Calculated properties

Si$_3$N$_4$ (amorphous, 4.3 NH$_2$ + 4.3 NH per nm²), surface N atom (bonded to 3 Si, and to Hf of the adsorbate; 1.5 Å below the adsorbate-free surface's top heavy atom) beside intact adsorbed HfF4, adsorbed at an areal density of 0.86/nm² by r2SCAN+rVV10 (remark: one small patch, and a learned potential made the glass; the surface is metastable, as it has a lower form) → smallest bond length d(N–Si) 1.77 Å, max. N-Si bond distance 1.83 Å, surface–adsorbate N–Hf bond length 2.45 Å